Q: What does HSE06-D3(BJ)//r2SCAN+rVV10 give for the etch step (*Si)SiBr3 + HF(g) + H2O(g) → *SiH + H2O(g) + SiBr3F(g) (HF breaking the last Si-Si back bond, with H2O as the proton's relay) on Si(111) with one H bonded to every outermost Si atom (lateral cell area of 1.15 nm²) (remark: r2SCAN+rVV10 missed its lab check on barriers; a higher saddle may lie on the way; the saddle covers only a later part of the step; the saddle covers only part of the step)?
A: The barrier for the reverse step, starting from the adsorbed products is 2.42 eV.

Task: estimate the ωB97M-V//r2SCAN+rVV10 with a CCSD(T) cluster correction result for the reaction O-SiH(NMe2)2* + H2O → O-SiH(NMe2)(OH)* + HNMe2 (co-reactant's ligand exchange; following O-H* + SiH(NMe2)3 → O-SiH(NMe2)2* + HNMe2; the grafted Si is bonded to one O of the surface) on a-SiO$_2$ with 4.1 OH/nm² (1.45 nm² slab cell) (remark: r2SCAN+rVV10 missed its lab check on barriers; a higher saddle may lie on the way; one patch of a glass that a learned potential made; the by-product is still bonded).
Answer: ΔE‡_rev (adsorbed products) 0.46 eV